Crystal & Case & Method & Remark & E$_{f}$(Pt_Ti) with respect to solid Pt and Ti [eV] & E$_{seg}$ (vs. equivalent site 4.6 Å deep, negative when this site is preferred) [eV] \\
\hline
Pt in place of one Ti atom in the top plane of the Si/Ti-terminated C54-TiSi2(131) surface & axes a < b < c & BEEF-vdW on rescaled rev-vdW-DF2 geometries & the same calculation in rev-vdW-DF2 missed its lab check on pure metals & -0.74 & -1.67 \\